DFT results

TiRhAs in Pnma, (013) surface plane; r2SCAN; surface energy γ 1.72 J/m2